We ran MACE-MPA-0 (machine-learned potential) on ordered Ba0.5Sr0.5Sn2O3 (Amm2) and found that its incompressibility is 35 GPa.
We ran HSE06 on the BaIrO3(10-10) surface (P63mc) (19.8 Å thick) and found that its average DOS within approximately ±0.2 eV of the Fermi level is 0.298 states/eV per atom.
When a Se atom occupying a Ru lattice site (site 1 of 2) in nine-layer rhombohedral BaRuO3 (sublattice concentration 1/6) is calculated with HISS, the average DOS within approximately ±0.4 eV of the Fermi level is 0.004 states/eV per atom.
When C substituting for N (site 2 of 3) in ScIn5N6 (P31m) (1 in 18) is calculated with PBEsol, the total spin magnetic moment of the cell is 1 μ_B and the largest local spin magnetic moment μ_spin is 0.439 μ_B.